DFT results

tetragonal rutile tin dioxide, nearest-neighbor $\mathrm{Zn_{Sn}}$–$\mathrm{N_{O}}$ pair, in its lowest form at each charge; r2SCAN meta-GGA (remark: not checked against measurements); Ω$_{rel}$ for q = +2 with E$_F$ at the valence-band maximum: 5.6 Å^3; relaxation volume in charge state +2 with the Fermi level at the conduction band minimum: 22.7 Å^3
NiAl (nickel monoaluminide) (space group Pm-3m, no. 221), phosphorus atoms randomly occupying aluminum lattice sites, 11.8 per 100 lattice sites, or 24% of the Al sites; DFT (PBEsol) (remark: many defects may have changed form on relaxing; not fully relaxed); crystal density: 6.18 g cm⁻³; ΔV/V$_0$ vs. the defect-free crystal with equal site count (uncertainty ≥ 0.5 percentage points): -0.3 %
single C atom inserted into amorphous Ta$_{36}$Si$_{14}$N$_{50}$, in one cell, at the highest saddle of the easiest endless path, with nearby atoms N 1.37, Ta 2.05, Ta 2.15, Ta 2.43 Å away, without zero-point energy; r2SCAN meta-GGA (remark: not checked against measurements; a most stable site has a host atom moved to another place, and a lower one may have been missed; for H in metallic glasses such barriers are mostly above the measured ones; a learned potential made the glass); activation barrier for diffusion: 3.77 eV
TiSi2 (space group Cmcm), Mo on Ti's site; RPBE on r2SCAN geometries (remark: not checked against measurements); Mo impurity formation energy, referenced to bulk Mo and bulk Ti: 1.22 eV
CH$_2$CHC* → CHCHC* + H* on Ir(100); rev-vdW-DF2; stretched C-H bond length in the TS geometry (bond breaking): 1.41 Å; magnitude of the imaginary vibrational wavenumber at the saddle point, slab kept rigid: 604 cm^-1; net Bader charge of the adsorbate at the transition state: -0.37 e; ZPE correction to the forward barrier: -0.12 eV
wurtzite beryllium oxide (space group P6$_3$mc, no. 186), nearest-neighbor $\mathrm{Li_{Be}}$–$\mathrm{B_{Be}}$ pair, charge 0; r2SCAN meta-GGA (remark: such values missed their lab check, which had only other elements); initial-state chemical shift of the Be 1s binding energy with respect to the defect-free host, averaged over 2 atoms located 2.3 Å from the center of the defect: 0.14 eV; initial-state Be 1s core-level binding energy shift relative to the pristine crystal for an atom 2.4 Å from the defect center: -0.02 eV; initial-state Be 1s core-level binding energy shift relative to the pristine crystal for an atom 3.0 Å from the defect center: -0.32 eV; mean Be 1s BE shift vs. defect-free bulk in the initial-state approximation (2 atoms 3.6 Å from the defect centre, lower-valued of 2 groups at this distance): -0.38 eV; initial-state Be 1s core-level shift (CLS, binding-energy scale) from pristine bulk for one atom in the shell 3.6 Å from the defect center, higher in value of the shell's 2 site classes: 0.34 eV; initial-state Be 1s core-level binding energy shift relative to the pristine crystal for an atom 4.0 Å from the defect center: -0.40 eV
wurtzite GaN (space group P63mc), Mn on Ga's site next to interstitial Li, charge 0, spin 5/2, about Cs symmetry, nucleus: Mn with 4 N at 1.99 to 2.15 Å and 1 Li at 2.31 Å, part of the defect and with the most spin; HSE06 hybrid DFT (remark: transition-metal guests' couplings missed their lab check; the orbital term is left out, and may be large); smallest-magnitude principal value of the ⁵⁵Mn hyperfine tensor: -88.9 MHz; ⁵⁵Mn A-tensor principal component (middle by magnitude): -90.0 MHz; largest-magnitude principal value of the ⁵⁵Mn hyperfine tensor: -91.3 MHz; core-polarization (CP) term of the ⁵⁵Mn isotropic HFCC: -223 MHz
crystalline BAs (F-43m) containing 3.12 Be_B impurities per hundred B sites (1.1×10²¹ cm⁻³), periodic array of neutral dopants, at the undoped r2SCAN lattice, no spin-orbit coupling; HSE06 on r2SCAN geometries (remark: this method missed its lab check); calculated ΔE$_g$ on doping (host-like band edges): -0.088 eV
2H-aluminum nitride, nearest-neighbor $\mathrm{N_{i}}$–$\mathrm{B_{Al}}$ pair, charge 0, spin 1/2, about Cs symmetry, nucleus: Al with 4 N at 1.86 to 1.88 Å, 2.93 Å from the atom with the most spin; r2SCAN on HSE06 geometries; quadrupole coupling constant C$_Q$(²⁷Al): 5.28 MHz; Voronoi spin population of the atom: 0.002 electrons
a-HfO$_2$ (6.7 F/nm²), Si atom (in Cl5Si2; bonded to 2 Cl and Si, and to F of the surface) of reacted Si2Cl6 (split into Cl5FSi2 (with F from the slab, on Hf) and Cl (on Hf)), coverage 0.84 per nm²; PBEsol ΔSCF on r2SCAN+rVV10 geometries (remark: its lab check passed, but had no case like this; one small patch, and a learned potential made the glass; the surface is metastable, as it has a lower form; other products may be lower); Si 2p3/2 BE (vs. E$_{vac}$ of the adsorbate-free surface, one-point calibration to experiment): 109.13 eV
first transition state in the aqueous cleavage of the Si-O bond of SiF3-OSn(OH)3 (a cluster model of a silicate of Sn) by acid hydrolysis with H3O⁺, 3 further explicit waters, etchant at 1 mol/L, associative path; at this point: Si-O forms and H transfer; B3LYP-D4/C-PCM; Si–O(leaving group) distance: 1.628 Å; imaginary frequency (absolute value): 615 cm^-1; interatomic distance r(Si-O) for the developing bond: 1.854 Å; bond angle between the attacking and departing groups: 91 degrees
MoS$_2$ (molybdenum disulphide), PKA on the Mo sublattice, 2H polytype, bonded to 6 S, 150-atom cell at 0 K, at r2SCAN+rVV10's lattice, kicked about 3° off the line of one of its bonds, away from that neighbour, 42° from pointing at a bonded neighbour, 47° from the c axis, on a line that passes 1.3 Å from the S atom 3.8 Å ahead, one trajectory after a recoil of 27.1 eV; r2SCAN molecular dynamics; excess potential energy over the defect-free crystal at t = 5.93 fs: 2.37 eV; excess potential energy over the defect-free crystal at t = 9.17 fs: 5.06 eV; excess potential energy over the defect-free crystal at t = 14.51 fs: 8.53 eV; excess potential energy over the defect-free crystal at t = 20.7 fs: 8.87 eV; excess potential energy over the defect-free crystal at t = 29.83 fs: 9.83 eV; excess potential energy over the defect-free crystal at t = 45.23 fs: 16.05 eV
theta-tantalum nitride, nearest-neighbor $\mathrm{V_{Ta}}$–$\mathrm{W_{Ta}}$ pair, in the lowest form on its migration path; r2SCAN meta-GGA (remark: a rival form or path lies close; not checked against measurements); minimum principal component of the elastic dipole tensor (positive = expansive): -22.9 eV; P$_2$, elastic dipole tensor eigenvalue with P$_1$ ≤ P$_2$ ≤ P$_3$ (positive for expansion): -7.5 eV; highest principal component of the elastic dipole tensor, P$_{max}$ (positive for expansion of the host): -6.6 eV
SiO$_2$(101) (α-cristobalite, 4.9 single silanols/nm²), band of the Si-O stretch of O bonded to Ir and Si (mixed with the rock of CH2 bonded to two C; 2 modes per cell) at the reacting site after the step O-H* + Ir(EtCp)(cod) → O-Ir(cod)* + EtCpH (cod = 1,5-cyclooctadiene), 1.6 nm² cell; r2SCAN+rVV10 (remark: the product may have lower forms); mean internuclear distance r of the bonds taking part in the stretch: 1.593 Å; k$_∥$ (Cartesian, interatomic, along the bond): 30.6 eV/Å²; contribution of the assigned motion to the band: 31 %
a-InZnO (In:Zn = 2:1), O atom (bonded to 3 In and 1 Zn; 3.37 Å from the defect) at an O vacancy holding one H (charge +1; as H on metal; the missing O was bonded to 2 In and 2 Zn; nearest metals Zn at 1.8 Å, Zn at 2.0 Å, In at 2.1 Å, In at 3.0 Å and In at 3.7 Å); HSE06 on r2SCAN geometries (remark: such values missed their lab check; a learned potential made the glass; includes a lasting rearrangement of the glass; the sign means little, as η is near 1); C_Q (e²qQ/h) of ¹⁷O: 2.01 MHz
B1 magnesium oxide, $\mathrm{Re_{Mg}}$ defect, in its lowest form at each charge; r2SCAN meta-GGA (remark: not checked against measurements); V$_{rel}$ (q = 0): 3.6 Å^3
zinc-blende Si$_{0.5}$Ge$_{0.5}$, nearest-neighbor $\mathrm{V_{Ge}}$–$\mathrm{P_{Si}}$ pair, an ordered alloy, net spin 1 μB at charge 0 and 0 μB at charge -1; DD-r2SCAN (remark: the same atoms are lower as another defect; a lower electronic state was found; such values missed their lab check); classical (Franck-Condon) emission energy for radiative electron capture at charge 0: 0.27 eV; vertical optical transition energy for electron ionization at q = -1: 0.88 eV; vertical luminescence energy for valence-band hole capture, initial defect charge -1: 0.22 eV; vertical optical transition energy for hole ionization at q = 0: 0.83 eV
GaF$_3$ (01-12) with one GaF$_3$ unit added, ligand transfer F* + SiCl4 → Cl* + SiFCl3, which hands Cl to the added Ga atom (originally bonded to 6 F), 2.01 nm² cell; ωB97M-V//r2SCAN+rVV10 (remark: not checked against measurements; includes a rearrangement after desorption; the product has a lower form); desorption energy of the product molecule: -0.24 eV
the aqueous cleavage of the Ti-O bond of Ti(OH)3-OTi(OH)3 (a cluster model of TiO2) by HF2⁻, 2 further explicit waters, etchant at 1 mol/L, a path on which the metal first binds the new group; ωB97M-V/SMD//B3LYP-D4 (remark: this method missed its lab check; includes the metal's uptake of water; the metal may hold too few waters; forms with a further bridge, which can be much lower, were left out); Gibbs free energy of the reactant complex relative to the separated reactants at 25 °C: 0.4 kJ mol⁻¹; free energy of TS1 (Ti–F formation with H transfer) relative to the isolated reactants at 25 °C: 9.5 kJ mol⁻¹; relative free energy ΔG of IM1 at 25 °C (bond still intact, new ligand other than water at the metal centre, separated reactants taken as zero): -29.4 kJ mol⁻¹; ΔG‡(TS2) with respect to the separated reactants for Ti–F bond formation at 25 °C: -11.7 kJ mol⁻¹; free energy of intermediate 2, with the bond unbroken and a new non-aqua ligand on the metal centre, relative to the isolated reactants at 25 °C: -49.9 kJ mol⁻¹; G$_{rel}$ of the 3rd TS (Ti-O bond-breaking step, T = 25 °C, zero at isolated reactants): -10.1 kJ mol⁻¹
hexagonal lanthana (space group P-3m1, no. 164), nearest-neighbor $\mathrm{Si_{La}}$–$\mathrm{F_{O}}$ pair, charge 0, on the O site with 4 La at 2.37 to 2.45 Å, atom: F with 3 La at 2.46 to 2.50 Å and 3 O at 2.80 to 3.08 Å, part of the defect; HSE06 ΔSCF on r2SCAN geometries (remark: such values missed their lab check, which had only other elements); F 1s core-level shift with respect to F_O in the +1 charge state: -0.71 eV
amorphous W$_2$N with one W atom replaced by Rh, mean over sites; r2SCAN meta-GGA (remark: not checked against measurements; a learned potential made the glass; only 2 sites gave a value; sites were chosen for an easy hop of the host's atom); activation energy of the vacancy hop relative to that of W itself (difference in barriers minus vacancy binding): -0.39 eV
beta-silicon nitride, nearest-neighbor $\mathrm{Hf_{Si}}$–$\mathrm{Hf_{Si}}$ pair, charge -1, spin 1/2, about C1 symmetry, nucleus: Si with 4 N at 1.68 to 1.74 Å, 3.24 Å from the atom with the most spin; DD-PBE0 on HSE06 geometries; Voronoi spin population of the atom: 0.001 electrons
a shorted capacitor of polar (Pca21) ZrO2 (111) between V(111) electrodes, 6 cation planes thick, bcc V strained to fit the film, abrupt single-domain model, polarization counted from cubic fluorite; r2SCAN+rVV10 (remark: not checked against measurements; an electrode reconstructed); electric field across the film thickness (negative when opposing the polarisation): 1.1 MV/cm
amorphous In-Zn oxide (In:Zn = 1:3), Zn atom (bonded to 4 O; 3.99 Å from the defect) at an O vacancy holding one H (charge -1; as H on metal; the missing O was bonded to 1 In and 3 Zn; nearest metals In at 1.5 Å, Zn at 1.8 Å, Zn at 1.9 Å, Zn at 2.2 Å and In at 3.3 Å); LAK on r2SCAN geometries (remark: such values missed their lab check; a learned potential made the glass; it may ionize in a larger cell; metals trap two of the electrons, and in HSE06 such forms are almost never as stable as charge +1); ⁶⁷Zn C_Q: 19.6 MHz